Calculated properties

[DFT (r2SCAN)] Ca4FeO5 [I4/m]: a-axis length = 7.392 Å, unit cell dimension c = 4.723 Å, ρ = 3.811 g/cm³, average distance from each atom to its closest neighbor = 2.268 Å, smallest interatomic separation = 2.234 Å
[optB88-vdW] HfZr2TaSe8 [P2/m], neutral Se vacancy (site 2 of 4), 24-atom cell: mean density of states in a window of roughly ±0.4 eV centred on E_F = 0.381 states/eV per atom
[TASK] HfPo [P63/mmc], (10-10) surface, 6.4 Å film: IP = 3.41 eV
[DFT (PBEsol)] Ca4PBr5 [C2/m]: elastic-constant Debye temperature T_D = 215.1 K
[WC] Pd2NiAu [P4/mmm]: mean density of states in a window of roughly ±0.4 eV centred on E_F = 1.090 states/eV per atom, spin polarisation near the Fermi level = -56.74 %, largest local magnetic moment (spin contribution) = 0.900 Bohr magnetons
[EAM (force field)] Ta5W4Al(110) surface [P4/mmm], 6.9 Å thin film: surface formation energy = 2.04 J/m^2
[MS0] RbLiCrO4 [P31c], F substituting for O (5-fold site), 12.5% F: total spin magnetic moment of the cell = 1 Bohr magnetons, largest local magnetic moment (spin contribution) = 0.966 Bohr magnetons
[BEEF-vdW] CaSc2SiN4 [Cmcm], V_{Sc}×, relative to the pure elements, supercell of 48 atoms (remark: doubtful: it includes the strain energy of another functional's geometry): formation energy = 9.25 eV
[DFT (r2SCAN)] Ca3YZr2N6 [C2/m]: mean density of states in a window of roughly ±0.4 eV centred on E_F = 0.572 states/eV per atom
[vdW-DF] orthorhombic perovskite CaZrO3, Ta_{Ca}, substituted fraction x = 1/8 (remark: doubtful: it includes the strain energy of another functional's geometry): substitutional energy = 6.03 eV
[BEEF-vdW] Sr4SbTe3 [Pm-3m]: mean density of states in a window of roughly ±0.4 eV centred on E_F = 0.565 states/eV per atom
[hybrid DFT (HSE06)] BaHfP2 [R-3m], (11-20) surface, 9.7 Å film (remark: doubtful: it includes the strain energy of another functional's geometry): surface formation energy = 0.88 J/m^2
[optB88-vdW] Hf3Te2 [I4/mmm], Sc_{Hf} (10-fold site), substituted fraction x = 1/15 (remark: doubtful: it includes the strain energy of another functional's geometry): substitutional energy = 0.09 eV
[hybrid DFT (HSE06)] Ta2ReMn [Pmma]: mean atomic volume = 15.2 Å3/atom
[DFT (PBEsol)] ErPdGa [Pnma], (001) surface, 3.8 Å film: surface formation energy = 1.25 J/m^2
[SCAN] SrAlGaS4 [I222]: E_form = -1.53 eV atom⁻¹